ordered BiSbSe₀.₅Te₂.₅ (C2/m, no. 12), nanosheet, 1-layer by PBE+D3(BJ) => ΔE_f -0.12 eV per atom
Ta₂NbW₃C₅ (P1, no. 1) by optB88-vdW => ΔE_f -0.33 eV per atom
GaGeTe (R-3m), sheet, 1 layer by PBE+D3(BJ) => ΔE_f -0.16 eV per atom
AlSe (C2/m, no. 12), nanosheet, 1-layer by PBEsol+D3(BJ) (remark: doubtful: it includes the strain energy of another functional's geometry) => ΔE_f -0.44 eV per atom
Bi₃SbAs₂Se₃Te₆, nanosheet by GGA-PBEsol => ΔE_f -0.12 eV per atom
GaAl₅As₆ (Pmm2, no. 25) by r²SCAN => ΔE_f -0.60 eV per atom
ordered SnSi₁.₅Ge₀.₅C₂ (P3m1, no. 156) by SevenNet-0 (machine-learned potential) => ΔE_f 0.25 eV per atom
ordered SrSe₀.₂₅S₀.₇₅ (Pm-3m, no. 221) by PET-OMAD-S+D3(BJ) (machine-learned potential) => ΔE_f -2.31 eV per atom
SnW₃S₄Se₄ (P-6m2, no. 187) by rVV10 => ΔE_f -0.48 eV per atom
NbSi₆C₇ (R3m, no. 160) by MACE-MPA-0 (machine-learned potential) => ΔE_f -0.19 eV per atom
Zr3CN (R3c) by GGA-PBE => ΔE_f -1.06 eV per atom
Zr₆CoGa₂ (P-62m, no. 189) by GGA-PBEsol => ΔE_f -0.45 eV per atom
NiCuSe₂S₂ (P2/m, no. 10) by PET-OMat-S (machine-learned potential) => ΔE_f -0.15 eV per atom
ZrMoN₂ (P-6m2, no. 187) by PET-OMAD-S (machine-learned potential) => ΔE_f -1.12 eV per atom
Nb3V3As2 (R32) by PET-OMAD-S (machine-learned potential) => ΔE_f -0.38 eV per atom
SnHf2O6 (C222) by GGA-PBEsol => ΔE_f -2.64 eV per atom
CoPtNi (P3m1, no. 156) by GGA-PBEsol => ΔE_f 0.01 eV per atom
Bi4Sb2Te4S5, sheet by PET-OMAD-S (machine-learned potential) => ΔE_f -0.22 eV per atom
Mg2Cd2ZnHgO6 (Cm) by r²SCAN => ΔE_f -1.65 eV per atom
RuCo2 (C2/m) by SevenNet-l3i5 (machine-learned potential) => ΔE_f 0.07 eV per atom
ordered Sn₀.₁₂₅Ge₀.₁₂₅Si₀.₇₅O₂ (Fmmm, no. 69) by r²SCAN (remark: doubtful: it includes the strain energy of another functional's geometry) => ΔE_f -2.55 eV per atom
In₂SnSiO₇ (Cm, no. 8) by SevenNet-0 (machine-learned potential) => ΔE_f -1.90 eV per atom
CdAs₂O₆ (P-31m, no. 162) by SevenNet-l3i5+D3(BJ) (machine-learned potential) => ΔE_f -1.31 eV per atom
Mg2ZnCd3O6 (Cm) by PBEsol+D3(BJ) (remark: doubtful: it includes the strain energy of another functional's geometry) => ΔE_f -1.64 eV per atom